DFT results

According to r²SCAN+U, Zn₂FeRh₃O₈ (space group #166) (300 K) has an a-axis lattice thermal conductivity of a single 100 nm grain of 15 W/(m K), a lattice thermal conductivity along the b axis within a single 100 nm grain of 15 W/(m K) and an intragrain lattice thermal conductivity along c for a grain size of 100 nm of 11 W/(m K).